Task: estimate the r²SCAN+U+rVV10 result for the cesium indium vanadium iodide Cs2InVI6 (space group C2/m).
Answer: average Bader charge of Cs 0.85 e, average Bader charge of In 0.72 e, average Bader charge of V 1.41 e and average Bader charge of I -0.64 e

Q: What does DFT-r2SCAN give for Ti4Ta2Si3C3 (space group C2/c)?
A: The average Bader charge of Ti is 1.51 e, the average Bader charge of Ta is 1.48 e, the average Bader charge of Si is -1.03 e and the average Bader charge of C is -1.98 e.

Q: What does r²SCAN+U give for GaCrAsO6 (space group P42nm)?
A: The average Bader charge of Ga is 2.07 e, the average Bader charge of Cr is 2.12 e, the average Bader charge of As is 2.91 e and the average Bader charge of O is -1.18 e.

Q: What does DFT-r2SCAN give for RbBaSiO3(OH) (space group P21)?
A: The average Bader charge of Rb is 0.85 e, the average Bader charge of Ba is 1.64 e, the average Bader charge of H is 0.61 e, the average Bader charge of Si is 3.29 e and the average Bader charge of O is -1.60 e.

Q: What does r²SCAN+rVV10 give for the cesium platinum selenide CsPt2Se3 (space group R-3m)?
A: The average Bader charge of Cs is 0.80 e, the average Bader charge of Pt is 0.01 e and the average Bader charge of Se is -0.27 e.

Q: What does DFT-r2SCAN give for the Sr-In-Ga-Sn compound Sr3InGaSn2 (space group Imm2)?
A: The average Bader charge of Sr is 1.36 e, the average Bader charge of In is -0.63 e, the average Bader charge of Ga is -0.69 e and the average Bader charge of Sn is -1.38 e.

Q: What does DFT-r2SCAN give for the lanthanum aluminum fluoride LaAlF6 (space group Fm-3m)?
A: The average Bader charge of La is 2.43 e, the average Bader charge of Al is 2.65 e and the average Bader charge of F is -0.85 e.

Task: estimate the DFT-r2SCAN result for the nickel silicide Ni3Si2 (space group Cmcm).
Answer: average Bader charge of Ni -0.34 e and average Bader charge of Si 0.51 e

Task: estimate the DFT-r2SCAN result for the calcium palladium platinum boride CaPd2PtB (space group P4mm).
Answer: average Bader charge of Ca 1.42 e, average Bader charge of Pd -0.34 e, average Bader charge of Pt -0.96 e and average Bader charge of B 0.22 e

Task: estimate the DFT-r2SCAN result for the strontium lanthanum boride SrLaB12 (space group Fm-3m).
Answer: average Bader charge of Sr 1.50 e, average Bader charge of La 1.81 e and average Bader charge of B -0.28 e

Task: estimate the r²SCAN+rVV10 result for the silver mercury sulfide AgHgS (space group C2/m).
Answer: average Bader charge of Ag 0.32 e, average Bader charge of Hg 0.33 e and average Bader charge of S -0.64 e

Task: estimate the r²SCAN+rVV10 result for Rb2CaGeI6 (space group Fm-3m).
Answer: average Bader charge of Rb 0.89 e, average Bader charge of Ca 1.49 e, average Bader charge of Ge 0.83 e and average Bader charge of I -0.68 e

Task: estimate the DFT-r2SCAN result for the manganese palladium silicide Mn3Pd12Si (space group P4/mmm).
Answer: average Bader charge of Mn 0.97 e, average Bader charge of Pd -0.29 e and average Bader charge of Si 0.64 e

Q: What does DFT-r2SCAN give for the Y-Ru-Ag compound Y6Ru2Ag (space group Immm)?
A: The average Bader charge of Y is 1.17 e, the average Bader charge of Ru is -2.46 e and the average Bader charge of Ag is -2.08 e.

Task: estimate the r²SCAN+rVV10 result for thallium tetrathiophosphate (space group Pnma).
Answer: average Bader charge of Tl 0.63 e, average Bader charge of P 1.55 e and average Bader charge of S -0.86 e

Task: estimate the r²SCAN+U result for MnAm2SbO7 (space group Imma).
Answer: average Bader charge of Mn 1.79 e, average Bader charge of Am 2.13 e, average Bader charge of Sb 3.04 e and average Bader charge of O -1.30 e